First-principles data

Crystal; Case; Method; Remark; Result
the gas-phase abstraction W(CH3)6 + CH3 → W(CH2)(CH3)5 + CH4; -; r2SCAN-D4//ωB97X-D3(BJ); the same calculation in ωB97M-V missed its lab check on activation energies; Δ‡H at 298 K (doublet PES, referenced to separated reactants) 14.9 kJ mol⁻¹
protonolysis reaction BBrI₂(g) + HI(g) → BI₃(g) + HBr(g); -; PW6B95-D3(BJ)//ωB97X-D3(BJ); the same calculation in ωB97M-V missed its lab check on activation energies; singlet TS enthalpy relative to isolated reactants (T = 298 K) 82.3 kJ mol⁻¹
gas-phase H₂O activation by Ru(CH₂CHCHCH₂)(CO)₂ through oxidative addition to yield RuH(CH₂CHCHCH₂)(OH)(CO)₂; -; CCSD(T)//ωB97X-D3(BJ); "the same calculation in ωB97M-V missed its lab check on activation energies; part of the path wasn't followed, so the barrier may be higher; its basis overbinds saddles with such heavy atoms, so the barrier is probably too low"; singlet TS enthalpy relative to isolated reactants (T = 298 K) 92.1 kJ mol⁻¹
gas-phase protonolysis WO₂Cl₂ + (CH₃)₂NNH₂ → WO₂(CH₃N(CH₃)NH)Cl + HCl; -; PW6B95-D3(BJ)//ωB97X-D3(BJ); the same calculation in ωB97M-V missed its lab check on activation energies; singlet TS enthalpy relative to isolated reactants (T = 298 K) 9.4 kJ mol⁻¹
protonolysis reaction Al(C₂H₅)(CH₃O)₂(g) + CH₃OH(g) → Al(CH₃O)₃(g) + C₂H₆(g); -; r2SCAN-D4//ωB97X-D3(BJ); the same calculation in ωB97M-V missed its lab check on activation energies; singlet TS enthalpy relative to isolated reactants (T = 298 K) -32.3 kJ mol⁻¹
the gas-phase protolysis SiH2IOH + H2O → SiH2(OH)2 + HI; -; ωB97M-V//ωB97X-D3(BJ); this method missed its lab check on activation energies; singlet TS enthalpy relative to isolated reactants (T = 298 K) 41.4 kJ mol⁻¹
homogeneous gas-phase silylation step NiCl₂ + Si₂Cl₆ → Ni(SiCl₃)Cl + SiCl₄; -; PBE0-D3(BJ)//ωB97X-D3(BJ); not checked against measurements; ΔH‡(298 K) relative to separated reactants on the triplet surface 63.2 kJ mol⁻¹
the gas-phase protolysis Ti(CH3O)Cl3 + CH3OH → Ti(CH3O)2Cl2 + HCl; -; PBE0-D3(BJ)//ωB97X-D3(BJ); the same calculation in ωB97M-V missed its lab check on activation energies; singlet TS enthalpy relative to isolated reactants (T = 298 K) 12.9 kJ mol⁻¹
the gas-phase ligand exchange Ta((CH3)3CN)(N(CH3)2)3 + Al(CH3)3 → Ta((CH3)3CN)(N(CH3)2)2(CH3) + Al(N(CH3)2)(CH3)2; -; PBE0-D3(BJ)//ωB97X-D3(BJ); "not checked against measurements; the saddle lies below the separated products"; singlet TS enthalpy relative to isolated reactants (T = 298 K) -26.1 kJ mol⁻¹
gas-phase proton-transfer ligand exchange between SiH₂(CH₃)(N(CH₃)₂) and H₂ forming SiH₃N(CH₃)₂ + CH₄; -; CCSD(T)//ωB97X-D3(BJ); the same calculation in ωB97M-V missed its lab check on activation energies; singlet TS enthalpy relative to isolated reactants (T = 298 K) 277.5 kJ mol⁻¹
vapor-phase Si₂H₆ addition to VOCl₃ producing V(SiH₃O)(SiH₃)Cl₃; -; r2SCAN-D4//ωB97X-D3(BJ); not checked against measurements; singlet TS enthalpy relative to isolated reactants (T = 298 K) 117.1 kJ mol⁻¹
homogeneous gas-phase silylation step Nb(CH₃)₃Cl₂ + Si₂H₆ → Nb(SiH₃)(CH₃)₂Cl₂ + SiH₃CH₃; -; ωB97M-V//ωB97X-D3(BJ); not checked against measurements; singlet TS enthalpy relative to isolated reactants (T = 298 K) 125.9 kJ mol⁻¹
gas-phase oxidative addition Rh(MeC(NMe)2)(CO) + CH₃CH₂I → Rh(MeC(NMe)2)(C₂H₅)I(CO); Me-amd: N,N'-dimethylacetamidinate; PW6B95-D3(BJ)//ωB97X-D3(BJ); "the same calculation in ωB97M-V missed its lab check on activation energies; backside and radical paths weren't searched"; singlet TS enthalpy relative to isolated reactants (T = 298 K) -43.8 kJ mol⁻¹
protonolysis reaction WH(CH₃)₅(g) + H₂(g) → WH₂(CH₃)₄(g) + CH₄(g); -; CCSD(T)//ωB97X-D3(BJ); "the same calculation in ωB97M-V missed its lab check on activation energies; its basis overbinds saddles with such heavy atoms, so the barrier is probably too low"; singlet TS enthalpy relative to isolated reactants (T = 298 K) 23.2 kJ mol⁻¹
gas-phase HI activation by Pt(CH₃)₂(CO)₂ through oxidative addition to yield PtH(CH₃)₂I(CO)₂; -; r2SCAN-D4//ωB97X-D3(BJ); the same calculation in ωB97M-V missed its lab check on activation energies; singlet TS enthalpy relative to isolated reactants (T = 298 K) 61.6 kJ mol⁻¹
the gas-phase protolysis TiI4 + HBr → TiBrI3 + HI; -; r2SCAN-D4//ωB97X-D3(BJ); the same calculation in ωB97M-V missed its lab check on activation energies; singlet TS enthalpy relative to isolated reactants (T = 298 K) 40.3 kJ mol⁻¹
the gas-phase protolysis PtCl2(CO)2 + (CH3)2NNH2 → Pt(CH3N(CH3)NH)Cl(CO)2 + HCl; -; r2SCAN-D4//ωB97X-D3(BJ); the same calculation in ωB97M-V missed its lab check on activation energies; singlet TS enthalpy relative to isolated reactants (T = 298 K) 109.1 kJ mol⁻¹
protonolysis reaction AlH(CH₃O)(CH₃)(g) + CH₃OH(g) → AlH(CH₃O)₂(g) + CH₄(g); -; ωB97M-V//ωB97X-D3(BJ); this method missed its lab check on activation energies; singlet TS enthalpy relative to isolated reactants (T = 298 K) -12.7 kJ mol⁻¹
the gas-phase ligand exchange MoH2(EtCp)2 + Zn(C2H5)2 → MoH(C2H5)(EtCp)2 + ZnH(C2H5); -; PBE0-D3(BJ)//ωB97X-D3(BJ); not checked against measurements; singlet TS enthalpy relative to isolated reactants (T = 298 K) 180.0 kJ mol⁻¹
gas-phase ligand exchange AlH(CH3)2 + Si(CH3)3(N(CH3)2) → Al(N(CH3)2)(CH3)2 + SiH(CH3)3; -; r2SCAN-D4//ωB97X-D3(BJ); not checked against measurements; singlet TS enthalpy relative to isolated reactants (T = 298 K) -20.9 kJ mol⁻¹
the gas-phase protolysis BF(CH3)2 + HF → BF2CH3 + CH4; -; CCSD(T)//ωB97X-D3(BJ); the same calculation in ωB97M-V missed its lab check on activation energies; singlet TS enthalpy relative to isolated reactants (T = 298 K) 97.6 kJ mol⁻¹
the gas-phase oxidative addition IrH(CO)3 + HI → IrH2I(CO)3; -; CCSD(T)//ωB97X-D3(BJ); "the same calculation in ωB97M-V missed its lab check on activation energies; its basis overbinds saddles with such heavy atoms, so the barrier is probably too low"; singlet TS enthalpy relative to isolated reactants (T = 298 K) -29.8 kJ mol⁻¹
the gas-phase oxidative addition RhCp + HF → RhHCpF; -; CCSD(T)//ωB97X-D3(BJ); "the same calculation in ωB97M-V missed its lab check on activation energies; its basis overbinds saddles with such heavy atoms, so the barrier is probably too low"; singlet TS enthalpy relative to isolated reactants (T = 298 K) 8.3 kJ mol⁻¹
gas-phase reaction MoCp2 + SiH(OSiH3)3 → MoH(Si(OSiH3)3)Cp2; "second reactant: a molecular model of a hydride; surface modeled: silica"; PBE0-D3(BJ)//ωB97X-D3(BJ); not checked against measurements; ΔH‡(298 K) relative to separated reactants on the triplet surface 9.5 kJ mol⁻¹
the gas-phase protolysis AlHCl2 + H2 → AlH2Cl + HCl; -; ωB97M-V//ωB97X-D3(BJ); "this method missed its lab check on activation energies; the saddle lies below the separated products"; singlet TS enthalpy relative to isolated reactants (T = 298 K) 139.2 kJ mol⁻¹